Ni3Rh4Ir2 in C2/m was studied in r2SCAN + spin-orbit coupling, where its MCA constant equals 2.57 MJ/m³, its magnetic anisotropy ΔE equals 0.62 meV per magnetic atom, its magnetocrystalline anisotropy field μ₀H_A equals 16 T, its magnetic hardness parameter κ equals 4.49, its theoretical (BH)_max equals 32 kJ/m³ and its spin contribution to the magnetization equals 0.40 T.